hydroxylated hexagonal La$_{2}$O$_{3}$(0001) (10.0 OH/nm²), Zr atom (in Cl3Zr; bonded to 3 Cl, and to 3 O of the surface) of the adsorbed product of the step O-H* + ZrCl4 → O-ZrCl3* + HCl, coverage 0.83 × 10¹⁴ cm⁻²
functional: r2SCAN+rVV10
remark: one of several forms of this termination; the surface is metastable, as it has a lower form; the product may have lower forms
shortest Zr–Cl bond length: 2.49 Å
longest Zr–Cl bond length: 2.52 Å
length of the shortest bond from zirconium to surface oxygen: 1.94 Å
maximum Zr–O bond distance to the substrate: 2.21 Å
vertical offset Δz from the highest non-H atom of the pre-adsorption surface: 0.9 Å

bare (001) surface of monoclinic HfO$_{2}$, C atom (in C4H10Al; bonded to 2 H, C and Al) of reacted AlEt3 (split into C4H10Al (on Hf and O) and C2H5 (on Hf)), coverage 0.95 × 10¹⁴ cm⁻²
functional: r2SCAN ΔSCF on r2SCAN+rVV10 geometries
remark: not checked against measurements; the surface is metastable, as it has a lower form; other products may be lower
XPS chemical shift of C 1s with respect to C bound to 2 H, C and Al in gaseous triethylaluminium: -0.55 eV
initial-state effect on the C 1s BE shift, referenced to C with 2 H, C and Al neighbours in gas-phase triethylaluminium: 0.45 eV
core-hole screening contribution to the C 1s BE shift, referenced to C bonded to 2 H, C and Al in gaseous Al(C2H5)3: -1.00 eV

layered hexagonal (held flat) Al0.67Sc0.33N with Y on 16.7% of the cation sites, clamped to the wurtzite phase's (0001) plane at +2% biaxial strain, one quasi-random Al24Sc16Y8N48 cell
functional: LDA
remark: not checked against measurements
lattice parameter a: 3.460 Å
unit-cell dimension along the c axis: 4.469 Å

hydroxylated (101) face of α-cristobalite SiO$_{2}$ with 4.9 OH nm⁻² present as single silanols, band of the symmetric Si-C stretch of CH3 bonded to Si (mixed with the symmetric Si-O stretch of O bonded to two Si; one mode per cell) at the reacting site before the step O-SiMe3* + MgCp2 → O-Mg(C5H5)* + Si(C5H5)Me3 (earlier: SiMe3(NMe2) binds at O-H and loses NMe2 as HNMe2), simulation cell of 1.6 nm²
functional: rev-vdW-DF2
remark: not checked against measurements; less sure, as it couples to atoms that were held
out-of-plane IR intensity per cell: 4.5 km/mol